Relaxed structures from a DFT study of the etch step *RuCl2 + *Cl → RuCl3(g) (the Ru is an adatom, and takes Cl from the terrace) on RuAl(110) with 4.0 Cl per nm² on its terrace

They can include metastable forms and reference structures, such as a clean host or a free molecule. Learned potentials proposed many of the starting structures, and made any amorphous part.

A slab (Al32Cl6Ru33), relaxed in r2SCAN+rVV10 with the first 32 atoms held:
71
Lattice="11.9071 0 0 -5.9535 8.4196 0 0 0 22.5" pbc="T T F"
Al 1.488 0 6
Al 4.465 0 6
Al 7.442 0 6
Al 10.419 0 6
Ru 0 2.105 6
Ru 2.977 2.105 6
Ru 5.954 2.105 6
Ru 8.93 2.105 6
Al -1.488 4.21 6
Al 1.488 4.21 6
Al 4.465 4.21 6
Al 7.442 4.21 6
Ru -2.977 6.315 6
Ru 0 6.315 6
Ru 2.977 6.315 6
Ru 5.954 6.315 6
Ru 0 0 8.105
Ru 2.977 0 8.105
Ru 5.954 0 8.105
Ru 8.93 0 8.105
Al -1.488 2.105 8.105
Al 1.488 2.105 8.105
Al 4.465 2.105 8.105
Al 7.442 2.105 8.105
Ru -2.977 4.21 8.105
Ru 0 4.21 8.105
Ru 2.977 4.21 8.105
Ru 5.954 4.21 8.105
Al -4.465 6.315 8.105
Al -1.488 6.315 8.105
Al 1.488 6.315 8.105
Al 4.465 6.315 8.105
Al 1.45 4.219 10.135
Al 1.519 0.01 10.193
Al 7.471 0.012 10.231
Al 10.412 0.012 10.232
Ru 0.028 2.102 10.166
Ru 2.993 2.121 10.198
Ru 5.923 2.112 10.167
Ru 8.935 2.105 10.225
Al -1.481 4.201 10.233
Al 4.466 4.235 10.204
Al 7.446 4.194 10.223
Ru -2.986 6.3 10.214
Ru -0.005 6.338 10.179
Ru 2.965 6.308 10.245
Ru 5.974 6.306 10.189
Al -1.528 8.411 10.202
Al -1.362 2.029 12.203
Al 7.357 2.103 12.184
Al 1.505 2.157 12.24
Al 4.41 2.17 12.242
Al 7.475 6.181 12.243
Al -1.498 6.338 12.184
Al 4.559 6.49 12.182
Ru 0.152 0.05 12.271
Ru 5.852 0.038 12.26
Al 1.423 6.418 12.254
Ru 8.902 0.044 12.432
Ru 8.974 4.132 12.375
Ru 0.048 4.212 12.354
Ru 5.898 4.205 12.409
Ru 2.875 4.256 12.358
Ru 2.973 0.025 12.495
Cl 8.873 2.107 14.074
Ru 3.941 5.211 14.12
Cl 4.568 0.714 14.249
Cl -1.469 5.097 14.159
Cl -4.522 7.462 14.211
Cl 2.659 7.078 14.631
Cl 5.713 3.907 14.792

A slab (Al32Cl6Ru33), relaxed in r2SCAN+rVV10 with the first 32 atoms held:
71
Lattice="11.9071 0 0 -5.9535 8.4196 0 0 0 22.5" pbc="T T F"
Al 1.488 0 6
Al 4.465 0 6
Al 7.442 0 6
Al 10.419 0 6
Ru 0 2.105 6
Ru 2.977 2.105 6
Ru 5.954 2.105 6
Ru 8.93 2.105 6
Al -1.488 4.21 6
Al 1.488 4.21 6
Al 4.465 4.21 6
Al 7.442 4.21 6
Ru -2.977 6.315 6
Ru 0 6.315 6
Ru 2.977 6.315 6
Ru 5.954 6.315 6
Ru 0 0 8.105
Ru 2.977 0 8.105
Ru 5.954 0 8.105
Ru 8.93 0 8.105
Al -1.488 2.105 8.105
Al 1.488 2.105 8.105
Al 4.465 2.105 8.105
Al 7.442 2.105 8.105
Ru -2.977 4.21 8.105
Ru 0 4.21 8.105
Ru 2.977 4.21 8.105
Ru 5.954 4.21 8.105
Al -4.465 6.315 8.105
Al -1.488 6.315 8.105
Al 1.488 6.315 8.105
Al 4.465 6.315 8.105
Al 1.507 0.015 10.231
Al 7.442 0.001 10.21
Al 10.431 0.015 10.223
Ru 0.012 2.107 10.22
Ru 3.01 2.122 10.176
Ru 5.941 2.109 10.2
Ru 8.912 2.09 10.171
Al -1.479 4.191 10.226
Al 1.45 4.219 10.162
Al 4.471 4.237 10.214
Al 7.435 4.19 10.204
Ru -2.98 6.31 10.188
Ru -0.011 6.317 10.187
Ru 2.968 6.311 10.217
Ru 5.984 6.317 10.192
Al -1.505 8.411 10.212
Al 4.575 6.477 12.142
Al 10.355 2.019 12.196
Al 1.591 2.147 12.192
Al 7.445 2.099 12.246
Al 4.425 2.185 12.238
Al 7.481 6.213 12.202
Al -1.489 6.33 12.18
Al 1.4 6.353 12.236
Ru 5.889 0.024 12.305
Ru 8.95 4.124 12.298
Ru 3.012 0.013 12.449
Ru 0.102 0.075 12.365
Ru 0.006 4.189 12.41
Ru 5.922 4.213 12.425
Ru 2.909 4.283 12.382
Ru 2.929 8.412 12.361
Cl 0.082 2.082 14.082
Ru 3.96 5.317 14.118
Cl 4.559 0.799 14.231
Cl -1.585 5.067 14.151
Cl -4.466 7.403 14.172
Cl 2.842 7.276 14.678
Cl 5.701 3.989 14.813

A slab (Al32Cl6Ru33), relaxed in r2SCAN+rVV10 with the first 32 atoms held:
71
Lattice="11.9071 0 0 -5.9535 8.4196 0 0 0 22.5" pbc="T T F"
Al 1.488 0 6
Al 4.465 0 6
Al 7.442 0 6
Al 10.419 0 6
Ru 0 2.105 6
Ru 2.977 2.105 6
Ru 5.954 2.105 6
Ru 8.93 2.105 6
Al -1.488 4.21 6
Al 1.488 4.21 6
Al 4.465 4.21 6
Al 7.442 4.21 6
Ru -2.977 6.315 6
Ru 0 6.315 6
Ru 2.977 6.315 6
Ru 5.954 6.315 6
Ru 0 0 8.105
Ru 2.977 0 8.105
Ru 5.954 0 8.105
Ru 8.93 0 8.105
Al -1.488 2.105 8.105
Al 1.488 2.105 8.105
Al 4.465 2.105 8.105
Al 7.442 2.105 8.105
Ru -2.977 4.21 8.105
Ru 0 4.21 8.105
Ru 2.977 4.21 8.105
Ru 5.954 4.21 8.105
Al -4.465 6.315 8.105
Al -1.488 6.315 8.105
Al 1.488 6.315 8.105
Al 4.465 6.315 8.105
Al 1.518 0.005 10.237
Al 7.444 0.005 10.24
Al 10.415 0.029 10.24
Ru 0.027 2.103 10.198
Ru 3.011 2.115 10.176
Ru 5.924 2.112 10.173
Ru 8.908 2.106 10.208
Al -1.479 4.21 10.206
Al 1.468 4.225 10.152
Al 4.473 4.244 10.203
Al 7.424 4.213 10.207
Ru -2.981 6.302 10.197
Ru -0.001 6.322 10.177
Ru 2.971 6.323 10.237
Ru 5.969 6.332 10.199
Al -1.512 8.39 10.201
Al -1.458 2.088 12.176
Al 1.622 2.121 12.197
Al 7.312 2.063 12.201
Al 4.435 2.161 12.246
Al -1.482 6.183 12.21
Al 7.474 6.225 12.199
Al 1.423 6.382 12.24
Al 4.549 6.504 12.175
Ru 8.911 4.144 12.286
Ru 0.069 4.205 12.296
Ru -0.123 8.388 12.282
Ru 8.898 0.049 12.421
Ru 0.101 0.083 12.361
Ru 5.912 4.232 12.416
Ru 2.946 4.261 12.361
Ru -2.93 8.363 12.479
Cl 8.783 2.242 14.074
Cl 0.179 2.253 14.089
Ru 3.977 5.236 14.136
Cl 4.548 0.837 14.238
Cl -4.536 7.448 14.191
Cl 2.794 7.159 14.627
Cl 5.764 3.952 14.809

A slab (Al32Cl6Ru33, net moment 1.7 μB), relaxed in r2SCAN+rVV10 with the first 32 atoms held:
71
Lattice="11.9071 0 0 -5.9535 8.4196 0 0 0 22.5" pbc="T T F"
Al 1.488 0 6
Al 4.465 0 6
Al 7.442 0 6
Al 10.419 0 6
Ru 0 2.105 6
Ru 2.977 2.105 6
Ru 5.954 2.105 6
Ru 8.93 2.105 6
Al -1.488 4.21 6
Al 1.488 4.21 6
Al 4.465 4.21 6
Al 7.442 4.21 6
Ru -2.977 6.315 6
Ru 0 6.315 6
Ru 2.977 6.315 6
Ru 5.954 6.315 6
Ru 0 0 8.105
Ru 2.977 0 8.105
Ru 5.954 0 8.105
Ru 8.93 0 8.105
Al -1.488 2.105 8.105
Al 1.488 2.105 8.105
Al 4.465 2.105 8.105
Al 7.442 2.105 8.105
Ru -2.977 4.21 8.105
Ru 0 4.21 8.105
Ru 2.977 4.21 8.105
Ru 5.954 4.21 8.105
Al -4.465 6.315 8.105
Al -1.488 6.315 8.105
Al 1.488 6.315 8.105
Al 4.465 6.315 8.105
Al 1.451 4.222 10.134
Al 1.519 0.01 10.196
Al 7.471 0.011 10.23
Al 10.411 0.012 10.232
Ru 0.028 2.102 10.166
Ru 2.993 2.122 10.201
Ru 5.924 2.11 10.166
Ru 8.934 2.106 10.226
Al -1.482 4.201 10.234
Al 4.468 4.235 10.201
Al 7.445 4.195 10.221
Ru -2.987 6.301 10.217
Ru -0.006 6.338 10.181
Ru 2.967 6.311 10.244
Ru 5.973 6.309 10.189
Al -1.528 8.412 10.204
Al -1.363 2.03 12.202
Al 1.499 2.145 12.24
Al 7.358 2.098 12.185
Al 4.414 2.162 12.243
Al 7.47 6.182 12.244
Al -1.498 6.339 12.182
Al 4.552 6.478 12.183
Ru 0.145 0.045 12.274
Ru 5.857 0.034 12.262
Al 1.431 6.413 12.253
Ru 8.903 0.045 12.43
Ru 8.97 4.131 12.378
Ru 0.053 4.209 12.356
Ru 2.878 4.243 12.353
Ru 5.899 4.2 12.408
Ru 2.974 0.026 12.502
Cl 8.872 2.108 14.076
Ru 3.946 5.186 14.134
Cl -1.466 5.096 14.154
Cl -4.528 7.465 14.214
Cl 4.579 0.688 14.256
Cl 2.666 7.076 14.619
Cl 5.734 3.898 14.799

A slab (Al32Cl3Ru32, net moment 0.5 μB), relaxed in r2SCAN+rVV10 with the first 32 atoms held:
67
Lattice="11.9071 0 0 -5.9535 8.4196 0 0 0 22.5" pbc="T T F"
Al 1.488 0 6
Al 4.465 0 6
Al 7.442 0 6
Al 10.419 0 6
Ru 0 2.105 6
Ru 2.977 2.105 6
Ru 5.954 2.105 6
Ru 8.93 2.105 6
Al -1.488 4.21 6
Al 1.488 4.21 6
Al 4.465 4.21 6
Al 7.442 4.21 6
Ru -2.977 6.315 6
Ru 0 6.315 6
Ru 2.977 6.315 6
Ru 5.954 6.315 6
Ru 0 0 8.105
Ru 2.977 0 8.105
Ru 5.954 0 8.105
Ru 8.93 0 8.105
Al -1.488 2.105 8.105
Al 1.488 2.105 8.105
Al 4.465 2.105 8.105
Al 7.442 2.105 8.105
Ru -2.977 4.21 8.105
Ru 0 4.21 8.105
Ru 2.977 4.21 8.105
Ru 5.954 4.21 8.105
Al -4.465 6.315 8.105
Al -1.488 6.315 8.105
Al 1.488 6.315 8.105
Al 4.465 6.315 8.105
Al 1.492 0.003 10.22
Al 4.451 0.001 10.175
Ru 0.017 2.104 10.169
Ru 2.984 2.107 10.188
Ru 5.936 2.106 10.164
Ru 8.926 2.099 10.217
Al -1.493 4.2 10.239
Al 1.482 4.213 10.184
Al 4.454 4.217 10.172
Al 7.458 4.201 10.199
Ru -2.979 6.307 10.233
Ru -0.002 6.312 10.198
Ru 2.976 6.318 10.201
Ru 5.959 6.309 10.202
Al 1.497 8.411 10.184
Al 4.476 8.41 10.206
Al -1.388 2.053 12.199
Al 7.381 2.121 12.22
Al 1.477 2.175 12.24
Al -1.485 6.421 12.239
Ru 8.924 0.003 12.303
Ru 2.976 0.073 12.347
Ru 5.938 0.057 12.254
Al 4.431 2.124 12.277
Ru 2.973 4.238 12.281
Ru 5.906 4.178 12.265
Al 7.439 6.178 12.267
Al 4.463 6.341 12.276
Al 1.488 6.359 12.271
Ru 0.06 0.015 12.352
Ru 8.951 4.146 12.409
Ru 0.005 4.205 12.352
Cl 8.933 1.966 14.09
Cl -1.493 5.101 14.166
Cl -4.376 7.587 14.173

A slab (Al32Cl6Ru33, net moment 1.1 μB), relaxed in r2SCAN+rVV10 with the first 32 atoms held:
71
Lattice="11.9071 0 0 -5.9535 8.4196 0 0 0 22.5" pbc="T T F"
Al 1.488 0 6
Al 4.465 0 6
Al 7.442 0 6
Al 10.419 0 6
Ru 0 2.105 6
Ru 2.977 2.105 6
Ru 5.954 2.105 6
Ru 8.93 2.105 6
Al -1.488 4.21 6
Al 1.488 4.21 6
Al 4.465 4.21 6
Al 7.442 4.21 6
Ru -2.977 6.315 6
Ru 0 6.315 6
Ru 2.977 6.315 6
Ru 5.954 6.315 6
Ru 0 0 8.105
Ru 2.977 0 8.105
Ru 5.954 0 8.105
Ru 8.93 0 8.105
Al -1.488 2.105 8.105
Al 1.488 2.105 8.105
Al 4.465 2.105 8.105
Al 7.442 2.105 8.105
Ru -2.977 4.21 8.105
Ru 0 4.21 8.105
Ru 2.977 4.21 8.105
Ru 5.954 4.21 8.105
Al -4.465 6.315 8.105
Al -1.488 6.315 8.105
Al 1.488 6.315 8.105
Al 4.465 6.315 8.105
Ru 2.959 2.11 10.137
Ru 6.001 2.118 10.128
Ru -0.005 2.089 10.204
Ru 8.913 2.109 10.162
Al -1.485 4.201 10.235
Al 4.473 4.227 10.199
Al 7.44 4.24 10.223
Ru -2.97 6.327 10.221
Ru 0.001 6.299 10.235
Ru 2.965 6.289 10.226
Ru 5.949 6.314 10.224
Al -4.459 8.405 10.229
Al -1.474 8.416 10.201
Al 1.49 8.407 10.211
Al 4.443 8.401 10.193
Al 1.474 4.197 10.253
Al 4.526 2.092 11.948
Al 1.505 2.107 12.182
Al 10.303 2.059 12.197
Al 7.467 2.187 12.221
Al -1.476 6.467 12.237
Ru 11.854 0.003 12.29
Ru 6.015 0.11 12.35
Ru -2.96 4.218 12.332
Al 1.482 6.168 12.278
Al 4.445 6.314 12.261
Al -4.467 6.373 12.268
Ru 8.861 0.011 12.357
Ru 3.004 0.098 12.445
Ru -0.071 4.141 12.389
Ru 3.014 4.127 12.466
Ru 5.945 4.227 12.456
Cl -0.056 1.97 14.064
Ru 4.364 2.27 14.2
Cl -1.495 5.17 14.159
Cl 1.419 7.532 14.195
Cl 3.048 0.445 14.791
Cl 6.032 3.792 14.793
Cl 2.787 3.981 14.806

A slab (Al32Cl6Ru33, net moment 1.9 μB), relaxed in r2SCAN+rVV10 with the first 32 atoms held:
71
Lattice="11.9071 0 0 -5.9535 8.4196 0 0 0 22.5" pbc="T T F"
Al 1.488 0 6
Al 4.465 0 6
Al 7.442 0 6
Al 10.419 0 6
Ru 0 2.105 6
Ru 2.977 2.105 6
Ru 5.954 2.105 6
Ru 8.93 2.105 6
Al -1.488 4.21 6
Al 1.488 4.21 6
Al 4.465 4.21 6
Al 7.442 4.21 6
Ru -2.977 6.315 6
Ru 0 6.315 6
Ru 2.977 6.315 6
Ru 5.954 6.315 6
Ru 0 0 8.105
Ru 2.977 0 8.105
Ru 5.954 0 8.105
Ru 8.93 0 8.105
Al -1.488 2.105 8.105
Al 1.488 2.105 8.105
Al 4.465 2.105 8.105
Al 7.442 2.105 8.105
Ru -2.977 4.21 8.105
Ru 0 4.21 8.105
Ru 2.977 4.21 8.105
Ru 5.954 4.21 8.105
Al -4.465 6.315 8.105
Al -1.488 6.315 8.105
Al 1.488 6.315 8.105
Al 4.465 6.315 8.105
Ru 0.01 2.095 10.144
Ru 5.983 2.123 10.117
Ru 2.948 2.11 10.151
Ru 8.926 2.109 10.212
Al -1.506 4.202 10.233
Al 1.492 4.202 10.225
Al 4.461 4.228 10.203
Ru -2.97 6.325 10.232
Ru -0.003 6.306 10.213
Ru 2.968 6.301 10.23
Ru 5.95 6.309 10.22
Al -4.448 8.408 10.209
Al -1.489 8.419 10.198
Al 1.504 8.413 10.24
Al 4.439 8.406 10.201
Al 7.457 4.238 10.255
Al 4.51 2.086 11.963
Al -1.427 2.041 12.183
Al 1.424 2.111 12.199
Al 7.389 2.169 12.19
Al 1.498 6.214 12.247
Al -1.504 6.468 12.237
Ru 5.977 0.092 12.328
Ru -0.04 4.16 12.3
Al -4.436 6.308 12.277
Al 4.433 6.319 12.27
Ru 5.956 8.398 12.251
Ru 8.9 0.019 12.428
Ru -2.922 4.184 12.41
Ru 5.918 4.222 12.44
Ru 2.969 0.112 12.486
Ru 2.979 4.122 12.467
Cl 8.952 2.114 14.09
Cl -1.39 5.169 14.15
Ru 4.309 2.322 14.218
Cl 1.377 7.525 14.166
Cl 2.991 0.501 14.821
Cl 5.94 3.884 14.791
Cl 2.694 3.983 14.806

A slab (Al32Cl6Ru33, net moment 0.3 μB), relaxed in r2SCAN+rVV10 with the first 32 atoms held:
71
Lattice="11.9071 0 0 -5.9535 8.4196 0 0 0 22.5" pbc="T T F"
Al 1.488 0 6
Al 4.465 0 6
Al 7.442 0 6
Al 10.419 0 6
Ru 0 2.105 6
Ru 2.977 2.105 6
Ru 5.954 2.105 6
Ru 8.93 2.105 6
Al -1.488 4.21 6
Al 1.488 4.21 6
Al 4.465 4.21 6
Al 7.442 4.21 6
Ru -2.977 6.315 6
Ru 0 6.315 6
Ru 2.977 6.315 6
Ru 5.954 6.315 6
Ru 0 0 8.105
Ru 2.977 0 8.105
Ru 5.954 0 8.105
Ru 8.93 0 8.105
Al -1.488 2.105 8.105
Al 1.488 2.105 8.105
Al 4.465 2.105 8.105
Al 7.442 2.105 8.105
Ru -2.977 4.21 8.105
Ru 0 4.21 8.105
Ru 2.977 4.21 8.105
Ru 5.954 4.21 8.105
Al -4.465 6.315 8.105
Al -1.488 6.315 8.105
Al 1.488 6.315 8.105
Al 4.465 6.315 8.105
Al 4.431 0.002 10.204
Al 7.458 0.002 10.23
Al 10.399 0.012 10.22
Ru 0.01 2.097 10.203
Ru 2.955 2.111 10.174
Ru 5.953 2.096 10.172
Ru 8.926 2.11 10.21
Al -1.47 4.189 10.19
Al 1.477 4.217 10.224
Al 4.495 4.217 10.205
Al 7.417 4.198 10.216
Ru -2.97 6.294 10.206
Ru -0.011 6.316 10.186
Ru 2.984 6.319 10.182
Ru 5.964 6.325 10.2
Al -4.433 8.408 10.207
Al 7.367 2.026 12.238
Al 4.458 2.097 12.155
Al 1.547 2.216 12.239
Al -1.517 6.204 12.241
Al -4.461 6.33 12.22
Al 1.467 6.35 12.189
Al 4.526 6.43 12.217
Ru 0.09 0.035 12.293
Ru 5.848 0.01 12.266
Al -1.477 2.11 12.258
Ru 8.899 4.128 12.291
Ru 3.09 4.244 12.288
Ru 0.018 4.205 12.421
Ru 2.97 0.013 12.476
Ru 8.926 0.026 12.482
Ru 5.95 4.17 12.55
Cl 1.424 0.904 14.221
Cl 7.636 4.99 14.211
Ru 2.922 6.217 14.159
Cl -1.445 7.52 14.187
Cl 4.169 4.096 14.445
Cl 0.679 4.825 14.636
Cl 8.731 0.024 14.881
